1. Cs2Ba9Se9 [I4/mmm]: r2SCAN largest local moment 0.04 Bohr magnetons, J_s 0.01 T, magnitude of the spin polarisation P at the Fermi energy 40 %, ferromagnetic stabilization energy relative to the lowest competing magnetic order 21 meV per magnetic atom
2. Cs₄Ni₃O₈Pt [Amm2]: r2SCAN (remark: the magnetic order is undecided) largest local moment 0.64 Bohr magnetons, J_s 0.00 T, magnitude of the spin polarisation P at the Fermi energy 0.0 %, ferromagnetic stabilization energy relative to the lowest competing magnetic order -0.5 meV per magnetic atom
3. BaCo₃O₆ [Cmcm]: r2SCAN largest local moment 0.25 Bohr magnetons, J_s 0.00 T, magnitude of the spin polarisation P at the Fermi energy 0.0 %, ferromagnetic stabilization energy relative to the lowest competing magnetic order 0.0 meV per magnetic atom
4. AuLi₂Zr [F4̄3m]: r2SCAN largest local moment 0.23 Bohr magnetons, J_s 0.12 T, magnitude of the spin polarisation P at the Fermi energy 12 %, ferromagnetic stabilization energy relative to the lowest competing magnetic order 9 meV per magnetic atom
5. Mn₂Ni₁₂P₇ [P6̄]: r2SCAN (remark: the magnetic order is undecided) largest local moment 4.05 Bohr magnetons, J_s 0.31 T, magnitude of the spin polarisation P at the Fermi energy 22 %
6. Co6ZnGa [Fm-3m]: r2SCAN largest local moment 1.85 Bohr magnetons, J_s 1.32 T, magnitude of the spin polarisation P at the Fermi energy 65 %, ferromagnetic stabilization energy relative to the lowest competing magnetic order 67 meV per magnetic atom
7. Fe₂PRh [I4̄]: r2SCAN largest local moment 2.91 Bohr magnetons, J_s 1.32 T, magnitude of the spin polarisation P at the Fermi energy 48 %, ferromagnetic stabilization energy relative to the lowest competing magnetic order 17.3 meV per magnetic atom
8. CrPS₃ [P31m]: r2SCAN largest local moment 2.72 Bohr magnetons, J_s 0.00 T, ferromagnetic stabilization energy relative to the lowest competing magnetic order 0.0 meV per magnetic atom
9. Br₄Fe₂O [C2/m]: r²SCAN+U+rVV10 largest local moment 3.50 Bohr magnetons, J_s 0.00 T, ferromagnetic stabilization energy relative to the lowest competing magnetic order -202 meV per magnetic atom
10. Heusler AlFeNi₂: r2SCAN largest local moment 3.09 Bohr magnetons, J_s 0.94 T, magnitude of the spin polarisation P at the Fermi energy 63 %, ferromagnetic stabilization energy relative to the lowest competing magnetic order 15.6 meV per magnetic atom
11. Cr2VO3Cl3 [Pmmn]: PBE largest local moment 2.38 Bohr magnetons, J_s 0.00 T, ferromagnetic stabilization energy relative to the lowest competing magnetic order -6 meV per magnetic atom
12. AgMn₄O₈ [I4/m]: r2SCAN largest local moment 2.40 Bohr magnetons, J_s 0.00 T, magnitude of the spin polarisation P at the Fermi energy 0.0 %, ferromagnetic stabilization energy relative to the lowest competing magnetic order -14.5 meV per magnetic atom